| Compound | Symmetry | Method | Constant-volume specific heat capacity at 298 K [J/(g K)] |
|---|---|---|---|
| hexagonal Fe(IO3)3 | P63, #173 | DFT-r2SCAN | 0.430 |
| CdZnSe2 | P3m1 | r2SCAN+rVV10 | 0.284 |
| tetragonal Ba2HfO4 | I4/mmm, #139 | DFT-r2SCAN | 0.290 |
| monoclinic Ba2Cu2HfS5 | C2/m, #12 | DFT-r2SCAN | 0.314 |
| monoclinic ordered GeTe0.5S0.5 | P21/m, #11 | DFT-r2SCAN | 0.314 |
| trigonal Hf2N2S | P-3m1, #164 | DFT-r2SCAN | 0.234 |
| monoclinic AgBi2S3Cl | P21/m, #11 | DFT-r2SCAN | 0.253 |
| triclinic C4H9NaO7 | P-1, #2 | r2SCAN+rVV10 | 1.28 |
| tetragonal Sr2TeF2 | I4/mmm, #139 | DFT-r2SCAN | 0.343 |
| cubic HoN | Fm-3m, #225 | DFT-r2SCAN | 0.234 |
| szomolnokite (FeSO4·H2O) | C2/c, #15 | r2SCAN+U | 0.760 |
| monoclinic CsNdP4O12 | P21, #4 | DFT-r2SCAN | 0.490 |
| CuSn(NH3)2(OH)6 | P-1 | r2SCAN+rVV10 | 0.819 |
| monoclinic NiMnO2F2 | P2/c, #13 | r2SCAN+U | 0.619 |
| AlAsTe | Pca21 | DFT-r2SCAN | 0.304 |
| tetragonal Ag2MgGeS4 | I-4, #82 | DFT-r2SCAN | 0.409 |
| M-fergusonite ErNbO4 | - | DFT-r2SCAN | 0.349 |
| trigonal Ba3Fe3TaSi2O14 | P321, #150 | r2SCAN+U | 0.410 |
| rhombohedral SrMg3(CO3)4 | R32, #155 | DFT-r2SCAN | 0.762 |
| trigonal KCdZn2(BO3)2F | P-31c, #163 | DFT-r2SCAN | 0.550 |
| orthorhombic MgScRhO4 | Imma, #74 | DFT-r2SCAN | 0.546 |
| monoclinic MgFeF5 | P21/c, #14 | r2SCAN+U | 0.820 |
| monoclinic Ge2TeS2 | Cc, #9 | r2SCAN+rVV10 | 0.341 |
| monoclinic La(SeO3)F | P21/m, #11 | DFT-r2SCAN | 0.426 |